First-principles data

formula & space group & method & result \\
\hline
BaMgS$_2$ & #59 & MACE-MPA-0 (machine-learned potential) & shear modulus (Hill average) 25.22 GPa; Young's modulus (Hill average) 64.91 GPa; Poisson's ratio (Hill average) 0.287; longitudinal speed of sound in a polycrystal 4.835 km/s; transverse speed of sound in a polycrystal 2.643 km/s; elastic Debye temperature 296.3 K \\
Mo$_2$WCo$_3$AlGe$_2$ & #6 & PET-OMat-S (machine-learned potential) & shear modulus (Hill average) 80.40 GPa; Young's modulus (Hill average) 212.6 GPa; Poisson's ratio (Hill average) 0.322; longitudinal speed of sound in a polycrystal 5.566 km/s; transverse speed of sound in a polycrystal 2.853 km/s; elastic Debye temperature 399.2 K \\
MgAs$_2$ & #64 & r2SCAN & shear modulus (Hill average) 34.69 GPa; Young's modulus (Hill average) 86.56 GPa; Poisson's ratio (Hill average) 0.248; longitudinal speed of sound in a polycrystal 4.818 km/s; transverse speed of sound in a polycrystal 2.790 km/s \\
CdGeZn$_2$O$_4$ & #10 & MACE-MPA-0 (machine-learned potential) & shear modulus (Hill average) 42.33 GPa; Young's modulus (Hill average) 115.5 GPa; Poisson's ratio (Hill average) 0.364; longitudinal speed of sound in a polycrystal 5.452 km/s; transverse speed of sound in a polycrystal 2.523 km/s; elastic Debye temperature 371.1 K \\
WGe$_2$ (tungsten digermanide) & #180 & HSE06 & shear modulus (Hill average) 119.5 GPa; Young's modulus (Hill average) 298.7 GPa; elastic constant C11 347.1 GPa; elastic constant C12 79.69 GPa; elastic constant C13 140.8 GPa; elastic constant C33 396.3 GPa \\
BiPTe & Pnma & PET-MAD-S 1.6 (machine-learned potential) & shear modulus (Hill average) 18.33 GPa; Young's modulus (Hill average) 44.24 GPa; Poisson's ratio (Hill average) 0.207; longitudinal speed of sound in a polycrystal 2.684 km/s; transverse speed of sound in a polycrystal 1.632 km/s; elastic Debye temperature 173.6 K \\
Nb$_3$Mn$_2$Pd & #123 & MACE-MPA-0 (machine-learned potential) & shear modulus (Hill average) 50.92 GPa; Young's modulus (Hill average) 141.1 GPa; elastic constant C11 289.6 GPa; elastic constant C12 155.8 GPa; elastic constant C13 161.0 GPa; elastic constant C33 314.1 GPa \\
Nb3Pt4 & I4/mmm & PET-OMAD-S (machine-learned potential) & shear modulus (Hill average) 59.35 GPa; Young's modulus (Hill average) 163.7 GPa; elastic constant C11 268.9 GPa; elastic constant C12 256.5 GPa; elastic constant C13 147.2 GPa; elastic constant C33 386.8 GPa \\
ordered Sn$_{0.5}$Ge$_{0.2}$Si$_{0.3}$ & #44 & MACE-MPA-0 (machine-learned potential) & shear modulus (Hill average) 17.79 GPa; Young's modulus (Hill average) 48.18 GPa; Poisson's ratio (Hill average) 0.354; Vickers hardness (empirical estimate) 2.687 GPa; longitudinal speed of sound in a polycrystal 4.007 km/s; transverse speed of sound in a polycrystal 1.905 km/s \\
TiCoGe & Pnma & PET-OMat-S (machine-learned potential) & shear modulus (Hill average) 73.29 GPa; Young's modulus (Hill average) 190.0 GPa; Poisson's ratio (Hill average) 0.296; longitudinal speed of sound in a polycrystal 5.950 km/s; transverse speed of sound in a polycrystal 3.201 km/s; elastic Debye temperature 442.7 K \\
MnFeRhGe & #216 & MACE-MPA-0 (machine-learned potential) & shear modulus (Hill average) 68.30 GPa; Young's modulus (Hill average) 182.6 GPa; elastic constant C11 234.6 GPa; elastic constant C12 162.4 GPa; elastic constant C44 104.5 GPa; Poisson's ratio (Hill average) 0.337 \\
HfSTe & #216 & PET-OMat-S (machine-learned potential) & shear modulus (Hill average) 17.88 GPa; Young's modulus (Hill average) 46.03 GPa; elastic constant C11 54.15 GPa; elastic constant C12 27.04 GPa; elastic constant C44 21.52 GPa; Poisson's ratio (Hill average) 0.287 \\